We ran HSE03 on VCr (Imma) and found that its density of states within about 0.2 eV of the Fermi level is 0.543 states/eV per atom, its mean Fermi velocity is 5.344 10⁵ m/s, its shear modulus (Hill average) is 90.09 GPa, its Young's modulus (Hill average) is 240.8 GPa, its Poisson's ratio (Hill average) is 0.337 and its longitudinal speed of sound in a polycrystal is 7.166 km/s.
We ran DFT (LDA) on ZnTa₄In₅ (P4/mmm) (at the lattice parameters of ZnZr₄In₅) and found that its density of states within about 0.2 eV of the Fermi level is 0.781 states/eV per atom.
We ran PBEsol+U on YCuO₃ (R3̄c) and found that its density of states within about 0.2 eV of the Fermi level is 0.251 states/eV per atom.
We ran DFT-r2SCAN on Ba₂GaSn₂ (Cmc2₁) and found that its density of states within about 0.2 eV of the Fermi level is 0.682 states/eV per atom.
When Zr₂Nb₂Ge₃ (C2/m) is calculated with DFT-r2SCAN, the density of states within about 0.2 eV of the Fermi level is 0.403 states/eV per atom.
When Ir₂AgCu₃Al₂ (R3m) (under biaxial strain of -1% in the (0001) plane) is calculated with optB88-vdW, the density of states within about 0.2 eV of the Fermi level is 0.432 states/eV per atom.
When Ga₃Sn₂ (R3̄m) is calculated with DFT-HSE06, the density of states within about 0.2 eV of the Fermi level is 0.404 states/eV per atom.
When Pd2CuSn (Fm-3m) is calculated with PBEsol+SOC, the density of states within about 0.2 eV of the Fermi level is 0.393 states/eV per atom and the mean Fermi velocity is 8.943 10⁵ m/s.